First-principles data

| crystal | space group | system | functional | result |
|---|---|---|---|---|
| SnSi3 | Fmm2, no. 42 | +0.75% biaxial strain in the (010) plane | PBE | volume 25.5 Å³ per atom |
| GaAl2BN4 | P-6m2, no. 187 | at 3 GPa | HSE06+D3(BJ) | theoretical smallest direct gap 3.211 eV |